First-principles data

harmonic transition-state theory on rev-vdW-DF2 run on HCOOH* → HCOO* + H* on acac-precovered Ru(10-15) (1.8 acac/nm²), 1.69 nm² cell, acac: acetylacetonate (remark: this method missed its lab check on clean surfaces' barriers; the barrier may be far too high, as the path may not begin at the reactant's lowest pose; any barrier to entering the layer is left out) finished: log10 of the reaction probability per collision from the gas (300 °C, if the layer doesn't block it) = 0.0
harmonic transition-state theory on RPBE//rev-vdW-DF2 run on dissociation of adsorbed N2O into adsorbed NO and N on O-precovered Rh(111) (9.9 O atoms per nm²), 1.01 nm² cell (remark: the barrier may be far too high, as the path may not begin at the reactant's lowest pose; the layer rearranges into a higher form than its reference, and a lower one may exist; the search may have missed a lower arrangement of the layer; the saddle is mainly another motion than the bond's breaking) finished: log10 of the reaction probability per collision from the gas (300 °C, if the layer doesn't block it) = -20.3